Computed values

With DFT (r2SCAN), we obtain for Ba3SrB24 (space group P4/mmm) an onset of interband transitions of 1.87 eV, an α_s (opaque sample) of 72 %, a luminous transmittance of a 10 nm thick film of 56 %, a bandwidth of hyperbolic dispersion of 0.00 eV and a mean imaginary part of the interband dielectric function from 800 to 2500 nm of 0.04.